DFT results

Crystal	Space group	Theory	Relative permittivity ε_r (electronic contribution, averaged over directions)	Directionally averaged long-wavelength refractive index	Optical birefringence (extraordinary minus ordinary)
Cs3AuC4N4	R3c	AK13	2.376	1.541	-0.003